{"formula": "GeSiSe3", "sg": "#162", "case": "calculated at 300 K", "xc": "r²SCAN+rVV10", "remark": "metallic, and in good metals electrons carry most of the heat; the lattice part leaves out scattering by electrons, so may be too high", "a-axis phonon thermal conductivity κph [W m⁻¹ K⁻¹]": 3.5, "b-direction phonon thermal conductivity kph [W m⁻¹ K⁻¹]": 3.5, "κL along c [W m⁻¹ K⁻¹]": 1.1}